First-principles data

At the DFT (PBEsol) level, Ni3Be2Si [No. 164] shows a bulk elastic modulus of 207 GPa. According to DFT (r2SCAN), the Nb2CuSi2 (221) surface [No. 127] has a workfunction of 4.46 eV. At the DFT (r2SCAN) level, the Sr3Rh8B6 (113) surface [No. 69] shows a workfunction of 3.01 eV. At the DFT (r2SCAN) level, Ti6Ga2O [No. 225] shows a LTC in the direction of easiest heat flow at 300 K from the phonon Boltzmann equation at the r2SCAN level of 12.89 W/(m·K). According to DFT (r2SCAN), ZrFe3Ge2 [No. 59] has a largest atomic magnetic moment of 2.99 μ_B, a magnetisation μ0M of 0.81 T, an abs(P(EF)) of 0.00 % and an energy of the lowest non-ferromagnetic order relative to the ferromagnetic state of -31 meV per magnetic atom. According to r2SCAN+rVV10, CaBi4S7 [No. 8] has a net magnetic moment μ of 0.00 Bohr magnetons per atom. According to ensemble Monte Carlo (on r2SCAN's valleys corrected by HSE06), Zn5SeS4 [No. 82] (bands: hse06, direction: fastest, kelvin: 300, field: 100, length: 50) has a mean electron velocity over the first 50 nm of travel (E = 100 kV/cm) of 2.32 10⁷ cm/s and a μe along the field (Monte Carlo) of 550 cm2/V·s. At the DFT (r2SCAN) level, Zr2Pd2Au [I4/mmm] shows a cell volume per atom of 18.4 Å^3/atom. At the r2SCAN+rVV10 level, the Pt7Cu5 (032) surface [No. 25] shows a specific surface energy of 2.03 J m⁻². According to DFT (r2SCAN), ThScSn [P63/mmc] has a net magnetic moment μ of 0.00 Bohr magnetons per atom. At the DFT (r2SCAN) level, B2AsP [No. 122] shows an E_f of -0.29 eV per atom. According to DFT (r2SCAN), the SrLaMgTaO6 (010) surface [No. 4] has a specific surface energy of 1.47 J m⁻².